Computed values

formula  space group  theory  result
Co<sub>6</sub>Li<sub>2</sub>CdSi<sub>3</sub>  Cmmm  PET-OMat-S (machine-learned potential)  arithmetic mean of the Voigt and Reuss shear moduli 76.54 GPa; Hill Young's modulus E<sub>H</sub> 190.6 GPa; Poisson's ratio (Hill) 0.245; longitudinal wave velocity of the polycrystalline aggregate 5.834 km s⁻¹; shear sound speed (polycrystalline) 3.391 km s⁻¹; θ<sub>D</sub> from elastic constants 493.0 K
FeRhP2  P2_1/m  PET-OMat-S (machine-learned potential)  arithmetic mean of the Voigt and Reuss shear moduli 99.28 GPa; Hill Young's modulus E<sub>H</sub> 255.2 GPa; Poisson's ratio (Hill) 0.285; longitudinal wave velocity of the polycrystalline aggregate 6.750 km s⁻¹; shear sound speed (polycrystalline) 3.699 km s⁻¹; θ<sub>D</sub> from elastic constants 527.3 K
ordered Rb<sub>1.5</sub>KLi<sub>0.5</sub>Sb  R-3m  PET-OMat-S+D3(BJ) (machine-learned potential)  arithmetic mean of the Voigt and Reuss shear moduli 6.98 GPa; Hill Young's modulus E<sub>H</sub> 17.88 GPa; elastic constant C<sub>11</sub> 28.72 GPa; elastic constant C<sub>12</sub> 9.52 GPa; elastic constant C<sub>13</sub> 2.90 GPa; elastic constant C<sub>33</sub> 33.97 GPa
Cu<sub>3</sub>TaS<sub>3</sub>Te  R3m  MACE-MPA-0 (machine-learned potential)  arithmetic mean of the Voigt and Reuss shear moduli 22.09 GPa; Hill Young's modulus E<sub>H</sub> 53.91 GPa; elastic constant C<sub>11</sub> 61.64 GPa; elastic constant C<sub>12</sub> 14.68 GPa; elastic constant C<sub>13</sub> 20.99 GPa; elastic constant C<sub>33</sub> 52.57 GPa
Mn<sub>2</sub>N (dimanganese nitride)  Pnnm  PET-OMat-S (machine-learned potential)  arithmetic mean of the Voigt and Reuss shear moduli 90.12 GPa; Hill Young's modulus E<sub>H</sub> 218.2 GPa; Poisson's ratio (Hill) 0.211; longitudinal wave velocity of the polycrystalline aggregate 5.921 km s⁻¹; shear sound speed (polycrystalline) 3.584 km s⁻¹; θ<sub>D</sub> from elastic constants 551.6 K
PPbF<sub>7</sub>  P-1  rVV10  arithmetic mean of the Voigt and Reuss shear moduli 15.92 GPa; Hill Young's modulus E<sub>H</sub> 41.80 GPa; Poisson's ratio (Hill) 0.313
ZrRuSb  P31m  PET-OMat-S (machine-learned potential)  arithmetic mean of the Voigt and Reuss shear moduli 54.55 GPa; Hill Young's modulus E<sub>H</sub> 144.4 GPa; Poisson's ratio (Hill) 0.324; longitudinal wave velocity of the polycrystalline aggregate 4.826 km s⁻¹; shear sound speed (polycrystalline) 2.464 km s⁻¹; θ<sub>D</sub> from elastic constants 306.2 K
Zr<sub>5</sub>In<sub>2</sub>Pb  I4/mmm  PET-OMat-S (machine-learned potential)  arithmetic mean of the Voigt and Reuss shear moduli 39.12 GPa; Hill Young's modulus E<sub>H</sub> 102.3 GPa; elastic constant C<sub>11</sub> 122.5 GPa; elastic constant C<sub>12</sub> 69.76 GPa; elastic constant C<sub>13</sub> 75.74 GPa; elastic constant C<sub>33</sub> 112.0 GPa